{"formula": "KIrS2", "sg": "R-3m", "xc": "DD-r2SCANH", "calculated bandgap [eV]": 2.26}